First-principles data

DFT-r2SCAN predicts that PdPtHgTe3 (space group C2/m) has a mean density of states in a window of roughly ±0.4 eV centred on EF of 0.253 states/eV per atom and a formation energy referenced to the P-3m1 phases of Pt2HgTe3 and Pd2HgTe3 of 3.297 meV atom⁻¹.
GFN1-xTB (tight binding) gives a neutral vacancy in Ge (space group I4_1/amd) (biaxially strained by +1% in the (001) plane, cell of 32 atoms) a mean density of states in a window of roughly ±0.4 eV centred on EF of 0.294 states/eV per atom.